Simulation summary

## FeAl2 [Fddd]
GGA-PBEsol results
volume: 13 Å³ per atom

## Sr2P2O7 [C2/m]
r²SCAN+D3(BJ) results
lowest optical phonon at the zone centre (negative if imaginary): 39.92 cm⁻¹
mean electronic relative permittivity: 2.577
long-wavelength refractive index (mean over directions): 1.605

## AlInPAs [P3m1]
HSE06 hybrid DFT results
calculated smallest direct gap: 2.036 eV

## AgHg2GaTe4 [I-42m]
MACE-MPA-0 (machine-learned potential) results
lowest optical phonon at the zone centre (negative if imaginary): 27.48 cm⁻¹

## Rb3VO4 [P-43m]
vdW-DF results
remark: without LO-TO splitting
top optical phonon: 771 cm⁻¹

## Al5Ni4Nb [P4/mmm]
r2SCAN meta-GGA results
resistivity at 300 K: 12 μΩ cm

## PdZr2Si2 [C2/m]
HSE06 hybrid DFT results
density of states within about 0.4 eV of the Fermi level: 0.455 states/eV per atom

## Pt2Ta [Immm]
rev-vdW-DF2 results
remark: without LO-TO splitting
top optical phonon: 173 cm⁻¹

## Ba3Al2Zn [P4/mmm]
r²SCAN+D4 results
volume: 35 Å³ per atom

## B3N2P [C222], at 3 GPa
PET-MAD-S 1.6 (machine-learned potential) results
volume: 8 Å³ per atom

## Cd3Zn2SeTe4 [I-4m2]
DFT-LDA results
elastic Debye temperature: 180.2 K

## Sn3Pb7 [C2/m], biaxially strained by -2% in the (001) plane
HSE06 hybrid DFT results
remark: doubtful
energy relative to the unstrained cell: 5.010 meV/atom

## AlNaPH [P63mc], at 7.5 GPa
DFT-LDA results
volume: 14 Å³ per atom

## AlGa2InSb4 [Cm]
DD-r²SCANH results
calculated smallest direct gap: 0.885 eV

## Sn5C [I-4m2]
HSE06 hybrid DFT results
volume: 28 Å³ per atom

## V5Pt [Cmmm]
HSE06 hybrid DFT results
density of states within about 0.2 eV of the Fermi level: 0.557 states/eV per atom

## TiZr3N4 [Pmm2]
AM05 results
remark: doubtful: it includes the strain energy of another functional's geometry
energy of formation: -2.0 eV per atom

## MgCd3S3Se [R3m]
PET-OMat-S (machine-learned potential) results
elastic constant C44: 15.14 GPa
Poisson's ratio (Hill average): 0.347
longitudinal speed of sound in a polycrystal: 4.192 km/s
transverse speed of sound in a polycrystal: 2.030 km/s
elastic Debye temperature: 228.5 K

## InAu3 [Pm-3m]
r2SCAN meta-GGA results
remark: without LO-TO splitting
top optical phonon: 130 cm⁻¹

## CuAuZn2 [P4/mmm], using the Pt2AuCu cell parameters
r2SCAN meta-GGA results
resistivity times mean free path, ρλ (in the basal plane): 7.927 10⁻¹⁶ Ω m²
resistivity times mean free path, ρλ (along c): 9.361 10⁻¹⁶ Ω m²

## MnMoV2 [F-43m]
HSE03 results
volume: 13 Å³ per atom

## GeBiSe3 [R-3], using the SiBiSe3 cell parameters
r²SCAN+D3(BJ) results
mean distance to the nearest neighbour: 2.483 Å
mean distance from the Ge site to its 4 nearest neighbours: 2.369 Å

## AlGeSe [R-3m], using the AlGeTe cell parameters
HSE06+D3(BJ) results
calculated band gap: 1.1 eV

## Al2Ga3N4P [Cm], biaxially strained by +1% in the (010) plane
GGA-PBEsol results
energy relative to the unstrained cell: 2.656 meV/atom
mean in-plane stress, positive in tension: 3.404 GPa